Ni5MgAs2 (P21/m, No. 11), (100) surface, slab: large by BEEF-vdW, on RPBE's structures → adsorption energy ΔE_H calculated with the BEEF-vdW functional -0.35 eV, adsorption energy ΔE_S calculated with the BEEF-vdW functional -1.04 eV, hydrogen adsorption energy minus sulfur adsorption energy with the BEEF-vdW functional 0.70 eV
Nb2Cu3O8 (P-1, No. 2), compare: mixture by DFT-PBEsol → V_PBEsol 11.42 A^3/atom, PBEsol formation energy -1.672 eV atom⁻¹, largest magnetic moment on any atom in GGA-PBEsol 0.53 μ_B